At the ωB97X-D3(BJ) level, gaseous AsH2Cl⁺ (doublet, cation of: chloroarsine) shows a zero-point energy of 0.459 eV.
According to r²SCAN+rVV10, the clean α-Al<sub>2</sub>O<sub>3</sub>(0001) surface with an adsorbed Ru_4 cluster (most favorable stacked or standing-up configuration) has a shortest Ru-Ru bond length in the cluster of 2.40 Å, a nearest-neighbor distance to a surface O atom of 2.11 Å, a Σq_Bader over the cluster atoms of 0.00 e, a net spin magnetisation of the cluster by Hirshfeld partitioning of 8.0 Bohr magnetons and an adhesion energy relative to the free cluster frozen in its supported geometry (positive = bound) of 4.82 eV.
At the HSE06 level, O<sub>i</sub> in α-quartz silicon(IV) oxide (charge +1, spin 1/2, about C1 symmetry, nucleus: Si with 4 O at 1.58 to 1.77 Å, 2.65 Å from the atom with the most spin) shows a net unpaired spin inside the atomic Voronoi polyhedron of -0.003 electrons, a spin-up minus spin-down s occupation in the atom's PAW sphere of -0.002 electrons, a p contribution to the site's PAW-sphere spin magnetisation of -0.004 electrons and a d-projected spin magnetization within the atom's PAW sphere of -0.001 electrons.
At the ωB97M(2)//PBE0-D3(BJ) level, the gas-phase reaction CH2CHCCH → CHCHCCH + H (remark: not checked against measurements) shows a ΔH<sub>r</sub>(T = 298 K) of 475.7 kJ/mol.
According to r²SCAN+rVV10, Ti(C5Me5)(OMe)3 adsorbed on bare Cu(111) (coverage 0.67 per nm², intact) has a q<sub>ads</sub> (Bader, net) of -0.07 e and a ΔWF on adsorption of -1.32 eV.
At the ωB97M-V//ωB97X-D3(BJ) level, the gas-phase dissociative electron attachment e⁻ + ZnF(acac) → ZnF + acac⁻ (acac: acetylacetonato) (remark: not checked against measurements) shows a minimum energy thermochemically required for the reaction at 0 K of 1.36 eV.
According to HSE06 on r²SCAN geometries, an O atom (bonded to 1 In and 3 Zn; 3.12 Å from the defect) at an O vacancy holding one H (charge +1; as H on metal; the missing O was bonded to 1 In, 1 Ga and 2 Zn; nearest metals Zn at 1.9 Å, In at 2.0 Å, Ga at 2.9 Å, Zn at 3.5 Å and Zn at 3.6 Å) in amorphous phase of In-Ga-Zn-O with 5:1:6 cation stoichiometry (remark: such values missed their lab check; a learned potential made the glass; includes a lasting rearrangement of the glass) has an oxygen-17 quadrupolar coupling C_Q of -1.19 MHz.
According to r²SCAN with semicore states, an In atom (bonded to 6 O at 2.04 to 2.59 Å) in reduced-density amorphous InGaZnO<sub>4</sub> (ρ = 5.53 g cm⁻³) (melt-quench model no. 4, without defects) (remark: such values missed their lab check, which had only other elements; a learned potential made the glass) has an indium-115 quadrupolar coupling C_Q of -419 MHz.
At the r²SCAN-D4//ωB97X-D3(BJ) level, Br⁺ fragment ion production via e⁻ + PtBr(CO)<sub>2</sub> → Pt(CO)<sub>2</sub> + Br⁺ + 2e⁻ in the gas phase (remark: not checked against measurements) shows a minimum energy thermochemically required for the reaction at 0 K of 13.68 eV.
According to r2SCAN, an O atom (bonded to 2 In, 1 Ga and 1 Zn at 1.86 to 2.27 Å) in amorphous phase of In-Ga-Zn-O with 4:2:3 cation stoichiometry (melt-quench model no. 1, without defects) (remark: such values missed their lab check; a learned potential made the glass) has an oxygen-17 quadrupolar coupling C_Q of 3.14 MHz and an electric-field-gradient (EFG) asymmetry η of 0.87.
According to HSE06, a B<sub>Al</sub>-V<sub>Al</sub> pair in aluminium nitride (charge 0, spin 3/2, about C1 symmetry, nucleus: B with 4 N at 1.59 to 1.67 Å, part of the defect, 1.59 Å from the atom with the most spin) has a nuclear quadrupole coupling constant of ¹¹B of -0.33 MHz, an EFG asymmetry (V<sub>xx</sub> − V<sub>yy</sub>)/V<sub>zz</sub> of 0.67, a net unpaired spin inside the atomic Voronoi polyhedron of -0.012 electrons, a spin-up minus spin-down s occupation in the atom's PAW sphere of -0.005 electrons and a p contribution to the site's PAW-sphere spin magnetisation of -0.014 electrons.
At the r²SCAN+rVV10 level, polar orthorhombic (Pca21) HfO2 with In on 12.5% of the cation sites and compensating vacancies on 3.12% of the O sites (stress-free, one quasi-random Hf28In4O62 cell, uniform polarization reversal through the tetragonal structure) (remark: this method missed its lab check; the tetragonal structure is no minimum here, so the path may pass by others; real films switch at far lower fields) shows an intrinsic coercive field from the maximum slope of the switching path, forward of 14.5 MV/cm and an intrinsic E<sub>c</sub> from the steepest slope of the path (backward) of 8.4 MV/cm.
According to r²SCAN ΔSCF, an O atom (of a hydroxyl; neighbours Ga at 1.94 Å (which has 5 O), Ga at 2.16 Å (5 O); H at 0.978 Å; 0.98 Å from the defect) at interstitial H (charge -1; as a hydroxyl; nearest metals Ga at 2.6 Å, Ga at 2.6 Å, Ga at 2.7 Å, Ga at 2.8 Å and Ga at 2.8 Å) in amorphous In-Ga oxide (In:Ga = 1:5) (remark: a learned potential made the glass; metals trap two of the electrons, and in HSE06 such forms are almost never as stable as charge +1; includes a lasting rearrangement of the glass; without the cell's charged background, about 0.2 eV higher per unit of positive charge) has an E<sub>B</sub>(O 1s) − ⟨E<sub>B</sub>(O 1s, defect-free film)⟩ of 0.28 eV.
According to optB88-vdW//rev-vdW-DF2, SiBrI<sub>2</sub> surface species on an WSi<sub>2</sub>(112) slab (tetragonal, Si-terminated) (remark: the same calculation in rev-vdW-DF2 missed its lab check) has a formation energy ΔE<sub>f</sub> with respect to gaseous HBr, SiH<sub>4</sub>, HI and H<sub>2</sub> of -3.65 eV.
At the rev-vdW-DF2 level, atomic Br adsorbed on Mo(110) precovered with 5.3 I per nm² (1.12 nm² cell) (remark: the layer rearranges into a higher form than its reference, and a lower one may exist) shows a shortest Br–Mo bond length between adsorbate and surface of 2.56 Å.
According to r2SCAN, GaN (wurtzite), Er content 50% of cation sites (0 GPa, Ga<sub>24</sub>Er<sub>24</sub>N<sub>48</sub> quasirandom supercell, single configuration) (remark: not checked against measurements) has an ε<sub>11</sub>^S (static, ⊥ c) of 11.81 and a low-frequency dielectric constant for E ∥ c, clamped cell of 15.64.